| Formula | Space group | System | Theory | Result |
|---|---|---|---|---|
| FeTeSe | Pmn21 | +1.5% uniaxial strain along [010], other dimensions held | PBEsol | average distance from each atom to its closest neighbor 2.420 Å; shortest Fe–X distance (X in the first shell) 2.388 Å; maximum first-shell Fe–neighbour separation r_max 2.491 Å |
| tetragonal NaBiNb2O6 | No. 99 | same cell size and shape as NaBiZr2O6 | PBE | average distance from each atom to its closest neighbor 2.061 Å; mean distance d_avg of the 6 nearest atoms from the Nb site 2.118 Å |
| tetragonal Al5GaN6 | No. 123 | same cell size and shape as Al5InN6 | r2SCAN | average distance from each atom to its closest neighbor 2.057 Å; mean distance d_avg of the 6 nearest atoms from the Ga site 2.117 Å |
| orthorhombic titanium orthosilicate | No. 65 | same cell size and shape as GeSiO4 | PBEsol | average distance from each atom to its closest neighbor 1.788 Å; mean distance d_avg of the 6 nearest atoms from the Ti site 1.906 Å |
| tetragonal Ca5Ge3H | No. 140 | [100]–[001] shear strain: +4.5% | PBE | average distance from each atom to its closest neighbor 2.566 Å; shortest Ge–X distance (X in the first shell) 2.580 Å; maximum first-shell Ge–neighbour separation r_max 3.921 Å |
| trigonal HfZr2C3 | No. 164 | same cell size and shape as HfTa2C3 | PBE | average distance from each atom to its closest neighbor 2.261 Å; mean distance d_avg of the 6 nearest atoms from the Zr site 2.271 Å |
| 1T-hafnium(IV) sulfide | No. 164 | [1-100]–[0001] shear strain: +3.38% | PBE+D3(BJ) | average distance from each atom to its closest neighbor 2.535 Å; shortest S–X distance (X in the first shell) 2.535 Å; maximum first-shell S–neighbour separation r_max 2.537 Å |
| YAgOSe | R3m | on the lattice of YAgOTe | PBEsol | average distance from each atom to its closest neighbor 2.459 Å; mean distance d_avg of the 3 nearest atoms from the Se site 2.609 Å |
| tetragonal CsFe2SiAs | No. 107 | under biaxial strain of +1.5% in the (001) plane, other dimensions fixed | PBEsol | average distance from each atom to its closest neighbor 2.552 Å; shortest Cs–X distance (X in the first shell) 3.605 Å; maximum first-shell Cs–neighbour separation r_max 3.723 Å |
| orthorhombic TaNbCrC3 | No. 44 | same cell size and shape as TaNbWC3 | PBEsol | average distance from each atom to its closest neighbor 2.174 Å; mean distance d_avg of the 6 nearest atoms from the Cr site 2.182 Å |
| monoclinic Cd7SSe2Te4 | No. 8 | under biaxial strain of +1.6% in the (001) plane, other dimensions fixed | PBE | average distance from each atom to its closest neighbor 2.734 Å; shortest S–X distance (X in the first shell) 2.601 Å; maximum first-shell S–neighbour separation r_max 2.687 Å |
| orthorhombic LaPdFeGe2 | No. 22 | under biaxial strain of -2.4% in the (001) plane, other dimensions fixed | PBEsol | average distance from each atom to its closest neighbor 2.576 Å; shortest Ge–X distance (X in the first shell) 2.423 Å; maximum first-shell Ge–neighbour separation r_max 2.556 Å |
| monoclinic Mg3Zn5O8 | No. 6 | [001]–[010] shear strain: +0.75% | PBE | average distance from each atom to its closest neighbor 1.992 Å; shortest O–X distance (X in the first shell) 1.981 Å; maximum first-shell O–neighbour separation r_max 2.022 Å |
| W3MoO12 | Pmm2 | -4.5% biaxial strain in the (001) plane, other dimensions held | PBEsol | average distance from each atom to its closest neighbor 1.785 Å; shortest Mo–X distance (X in the first shell) 1.703 Å; maximum first-shell Mo–neighbour separation r_max 1.828 Å |
| trigonal Ge5S3Se7 | No. 156 | same cell size and shape as Sn5S3Se7 | rev-vdW-DF2 | average distance from each atom to its closest neighbor 2.620 Å; mean distance d_avg of the 6 nearest atoms from the Ge site 2.628 Å |
| SnSb2Se2Te2 | - | two-dimensional (2D) nanosheet, uniaxial strain εxx = +3.2%, x ∥ shortest lattice vector | r2SCAN | average distance from each atom to its closest neighbor 2.921 Å; out-of-plane distance between the outermost atoms 10.97 Å; shortest Sb–X distance (X in the first shell) 2.968 Å; maximum first-shell Sb–neighbour separation r_max 3.038 Å; in-plane transverse strain -0.826 % |
| InSbS4 | Cmmm | on the lattice of InSbSe4 | PBEsol | average distance from each atom to its closest neighbor 2.632 Å; mean distance d_avg of the 3 nearest atoms from the S site 2.699 Å |
| tetragonal CdZnS2 | No. 115 | same cell size and shape as CdZnSe2 | PBEsol | average distance from each atom to its closest neighbor 2.500 Å; mean distance d_avg of the 4 nearest atoms from the S site 2.541 Å |
| rhombohedral Li7BiO6 | No. 146 | same cell size and shape as Li7TaO6 | PBEsol | average distance from each atom to its closest neighbor 1.877 Å; mean distance d_avg of the 6 nearest atoms from the Bi site 2.097 Å |
| WMo3S4Se4 | P3m1 | +3.6% shear strain between [11-20] and [1-100] | PBE+D3(BJ) | average distance from each atom to its closest neighbor 2.443 Å; shortest S–X distance (X in the first shell) 2.391 Å; maximum first-shell S–neighbour separation r_max 2.430 Å |
| hexagonal W3MoSe8 | No. 187 | +1.5% strain along the [1-100] axis, no transverse cell relaxation | rev-vdW-DF2 | average distance from each atom to its closest neighbor 2.546 Å; shortest W–X distance (X in the first shell) 2.548 Å; maximum first-shell W–neighbour separation r_max 2.558 Å |
| tetragonal Ca2TiSnO6 | No. 123 | same cell size and shape as Sr2TiSnO6 | PBE | average distance from each atom to its closest neighbor 2.136 Å; mean distance d_avg of the 12 nearest atoms from the Ca site 2.848 Å |
| γ-Si3N4 | Fd-3m | +3.6% shear strain between [001] and [110] | PBE | average distance from each atom to its closest neighbor 1.812 Å; shortest N–X distance (X in the first shell) 1.764 Å; maximum first-shell N–neighbour separation r_max 1.895 Å |
| trigonal Zr4Al2CN | No. 164 | under biaxial strain of +2.4% in the (0001) plane, other dimensions fixed | PBEsol | average distance from each atom to its closest neighbor 2.475 Å; shortest Zr–X distance (X in the first shell) 2.281 Å; maximum first-shell Zr–neighbour separation r_max 2.299 Å |
| TiSn2S6 | P-3m1 | on the lattice of TiSn2Se6 | PBE+D3(BJ) | average distance from each atom to its closest neighbor 2.571 Å; mean distance d_avg of the 3 nearest atoms from the S site 2.571 Å |
| trigonal MnFeNi | No. 156 | [0001]–[1-100] shear strain: +5.4% | PBEsol | average distance from each atom to its closest neighbor 2.348 Å; shortest Fe–X distance (X in the first shell) 2.314 Å; maximum first-shell Fe–neighbour separation r_max 2.537 Å |
| cubic NiSnSe | No. 198 | same cell size and shape as PtSnSe | PBE | average distance from each atom to its closest neighbor 2.608 Å; mean distance d_avg of the 6 nearest atoms from the Ni site 2.638 Å |
| Li2Pt5Zn5 | Cmm2 | -1.5% biaxial strain in the (001) plane, other dimensions held | PBEsol | average distance from each atom to its closest neighbor 2.528 Å; shortest Pt–X distance (X in the first shell) 2.475 Å; maximum first-shell Pt–neighbour separation r_max 3.123 Å |
| zinc-blende SnGe | - | +1% strain along the [111] axis, no transverse cell relaxation | PBE | average distance from each atom to its closest neighbor 2.698 Å; shortest Sn–X distance (X in the first shell) 2.698 Å; maximum first-shell Sn–neighbour separation r_max 2.706 Å |
| hexagonal SbB2N3 | No. 187 | same cell size and shape as AlB2N3 | rev-vdW-DF2 | average distance from each atom to its closest neighbor 1.600 Å; mean distance d_avg of the 3 nearest atoms from the Sb site 1.600 Å |
| orthorhombic Pt2GeSi | No. 26 | under biaxial strain of +2% in the (001) plane, other dimensions fixed | PBE | average distance from each atom to its closest neighbor 2.463 Å; shortest Pt–X distance (X in the first shell) 2.411 Å; maximum first-shell Pt–neighbour separation r_max 3.058 Å |
| trigonal AlBNP | No. 156 | under biaxial strain of -3% in the (0001) plane, other dimensions fixed | PBEsol | average distance from each atom to its closest neighbor 1.737 Å; shortest B–X distance (X in the first shell) 1.580 Å; maximum first-shell B–neighbour separation r_max 1.580 Å |